Computed values

[r²SCAN] Ba3B6O11(OH)2 (Pc) (remark: signs depend on the cell's orientation): piezoelectric constant e11 = -0.07 C/m², piezoelectric constant e12 = -0.18 C/m², piezoelectric constant e13 = -0.01 C/m², piezoelectric constant e15 = 0.23 C/m², piezoelectric constant e24 = 0.07 C/m², piezoelectric constant e26 = 0.00 C/m²
[r2SCAN+U] Ag6F12Mn (R-3, rhombohedral) (remark: may be too low, without LO-TO splitting): phonon cut-off frequency ν_max = 575 cm^-1
[r2SCAN+rVV10] Ga4Sb2SnTe (I-42m, tetragonal): Ga phonon band center = 158 cm^-1, Sn phonon band center = 130 cm^-1, Sb phonon band center = 128 cm^-1, Te phonon band center = 110 cm^-1
[r2SCAN+rVV10] Br6CaRb4 (R-3c, rhombohedral), temp. 300 K: intragrain lattice thermal conductivity along a for a grain size of 100 nm = 0.31 W/(m·K), lattice contribution to the thermal conductivity along b within one grain of size 100 nm = 0.31 W/(m·K), κ_L ∥ c (within one 100 nm grain) = 0.44 W/(m·K)
[r²SCAN] BaRu3O9 (P21/m): first-neighbor distance r(Ru–O) = 1.86 Å, first-neighbor distance r(Ba–O) = 2.58 Å
[HSE06+SOC] Ag2GeP2 (I-42d, tetragonal), p-type carriers: Seebeck coefficient S at T = 300 K and doping concentration 1e+18 cm⁻³ = 279 uV/K, Seebeck coefficient S at T = 300 K and doping concentration 1e+19 cm⁻³ = 117 uV/K, Seebeck coefficient S at T = 300 K and doping concentration 1e+20 cm⁻³ = 35 uV/K
[r²SCAN] LaZrO2N (Pnma): ε_∞ = 6.27, ε_0 − ε_∞ = 62.2, refraction index = 2.50, Δn = 0.219, electronic zero-frequency reflectivity R(0) = 0.184, electronic dipole polarizability = 10.7 Å³ per formula unit
[r²SCAN] Al4BaO7 (C2/c, monoclinic), temp. 600 K: 50% quantile of the κ_L-weighted phonon frequency distribution = 62 cm^-1, 90% quantile of the κ_L-weighted phonon frequency distribution = 435 cm^-1
[r2SCAN+rVV10] Te2Se (P63mc): Te phonon band center = 94 cm^-1, Se phonon band center = 104 cm^-1
[r2SCAN+rVV10 and r2SCAN] OSn (Pca2_1, orthorhombic) (remark: signs depend on the cell's orientation): d15 = -1.6 pC/N, d24 = -2.9 pC/N, d31 = 3.0 pC/N, d32 = -15.2 pC/N, d33 = 22.0 pC/N
[r²SCAN] BeNaSb (P6_3/mmc, hexagonal), temp. 300 K: lattice thermal conductivity κ_L = 6.8 W/(m·K), isotopically pure lattice thermal conductivity = 6.9 W/(m·K), lattice thermal conductivity of a polycrystal with 100 nm grains = 4.7 W/(m·K), phonon thermal diffusivity D_ph = 4.3 mm²/s, C_V/V = 1.58 MJ/(m³ K), heat-capacity-weighted anharmonic phonon linewidth as a percentage of frequency = 2.2
[r2SCAN+rVV10] CuIn5S4Se4 (P-42m, tetragonal): one-dimensional rms displacement of Cu atoms at 0 K = 0.060 Å, one-dimensional rms displacement of In atoms at 0 K = 0.043 Å, one-dimensional rms displacement of Se atoms at 0 K = 0.045 Å, one-dimensional rms displacement of S atoms at 0 K = 0.056 Å